First-principles data

The etch step (*Ge)2(*GeH)Ge(SH) + H2O(g) + H2O(g) → (*Ge)2Ge(OH)(SH) + *GeH2 + H2O(g) (H2O breaking the Ge-Ge dimer bond, with a second H2O as the proton's relay) on Ge(100)-(2×1), with one SH and one H on each dimer, and every SH on the same side of the row (at a site where one Ge atom starts bonded to S at 2.26, Ge at 2.45, Ge at 2.46, Ge at 2.50 Å, 1.28 nm² cell) was studied in r2SCAN+rVV10, where its length of the new Ge-O bond in the product equals 1.81 Å and its length of the new Ge-H bond in the product equals 1.53 Å.